Simulation summary

An Al-for-Sn substitution (Al$_{Sn}$) (14-fold site) in tetragonal Nb$_{4}$Sn$_{3}$ (space group I4/mmm) (substitution level 1/15) was studied in PBEsol, where its electronic density of states near the Fermi level (within about 0.4 eV) equals 0.563 states/eV per atom.